Calculated properties

According to r2SCAN, trigonal Tc$_{2}$Fe$_{2}$Mn$_{2}$O$_{9}$ in P$\bar{3}$c1 has a density of 5.84 g/cc, a formation energy with respect to competing phases of 30 meV per atom and a cohesive energy (E$_{coh}$) of 5.33 eV/atom.

At the r2SCAN level, monoclinic NbOF in P2$_{1}$/c (nonmagnetic calculation) shows a density of 5.45 g/cc and a cohesive energy (E$_{coh}$) of 6.00 eV/atom.

At the r2SCAN level, orthorhombic VTiScN$_{3}$ in Imm2 shows a density of 5.19 g/cc, a formation energy with respect to competing phases of 20 meV per atom and a cohesive energy (E$_{coh}$) of 6.43 eV/atom.

According to r2SCAN, monoclinic MgSc$_{3}$Si in P2$_{1}$/c has a density of 2.85 g/cc, a formation energy with respect to competing phases of 60 meV per atom, a cohesive energy (E$_{coh}$) of 4.08 eV/atom and a density of states at the Fermi level of 0.75 per eV per atom.

At the r2SCAN level, VMnSi in P-62m shows a density of 5.82 g/cc, a formation energy with respect to competing phases of 41 meV per atom, a cohesive energy (E$_{coh}$) of 4.63 eV/atom and a density of states at the Fermi level of 0.65 per eV per atom.

According to r2SCAN+rVV10, rhombohedral GaRuMn$_{3}$Sb$_{5}$ in R3m has a density of 6.95 g/cc, a formation energy with respect to competing phases of 121 meV per atom, a cohesive energy (E$_{coh}$) of 3.55 eV/atom and a density of states at the Fermi level of 0.40 per eV per atom.

According to r2SCAN+U, Ba2NiPdO5 in C2/m has a density of 6.52 g/cc and a formation energy with respect to competing phases of 67 meV per atom.

At the r2SCAN+rVV10 level, orthorhombic HfPbSe$_{3}$ in Pnma shows a density of 7.74 g/cc, a formation energy with respect to competing phases of 12 meV per atom and a cohesive energy (E$_{coh}$) of 4.76 eV/atom.

According to r2SCAN+rVV10, monoclinic Sn$_{2}$Cu$_{2}$O$_{5}$ in Pc has a density of 6.82 g/cc, a formation energy with respect to competing phases of 65 meV per atom, a cohesive energy (E$_{coh}$) of 4.69 eV/atom and a density of states at the Fermi level of 0.04 per eV per atom.

At the r2SCAN level, rhombohedral Zn$_{3}$HgNiY in R3m shows a density of 9.16 g/cc, a formation energy with respect to competing phases of 137 meV per atom, a cohesive energy (E$_{coh}$) of 2.53 eV/atom and a density of states at the Fermi level of 0.71 per eV per atom.

According to r2SCAN, 2H-AlN has a density of 3.27 g/cc, a formation energy with respect to competing phases of -1623 meV per atom and a cohesive energy (E$_{coh}$) of 5.82 eV/atom. In experiments on it, the density is 3.3 g/cm³ (ceramic, 99% purity) and the cohesive energy is 5.8 eV per atom (wurtzite).

At the r2SCAN+rVV10 level, monoclinic TaCN$_{3}$ in P2/m shows a density of 5.62 g/cc, a formation energy with respect to competing phases of 186 meV per atom, a cohesive energy (E$_{coh}$) of 6.62 eV/atom and a density of states at the Fermi level of 0.02 per eV per atom.

According to optB86b-vdW, TiAg2 in P6/mmm has a density of 8.67 g/cc and a density of states at the Fermi level of 0.836 per eV per atom.

At the r2SCAN level, rhombohedral Rh$_{3}$Co$_{2}$Fe$_{3}$ in R$\bar{3}$m shows a density of 9.60 g/cc, a formation energy with respect to competing phases of 29 meV per atom, a cohesive energy (E$_{coh}$) of 5.12 eV/atom and a density of states at the Fermi level of 0.55 per eV per atom.

According to r2SCAN+U, orthorhombic TaRuNiO$_{6}$ in Pmmm has a density of 7.39 g/cc and a formation energy with respect to competing phases of 21 meV per atom.

According to r2SCAN+rVV10, Mo5P3 in Pmm2 has a density of 8.12 g/cc, a formation energy with respect to competing phases of 15 meV per atom, a cohesive energy (E$_{coh}$) of 5.61 eV/atom and a density of states at the Fermi level of 0.43 per eV per atom.